crystal; space group; system; method; remark; substitution energy [eV]
Ga2Ca2Sr; P4/mbm, tetragonal; La_Sr center, sublattice concentration 1/6; r2SCAN; doubtful; -0.05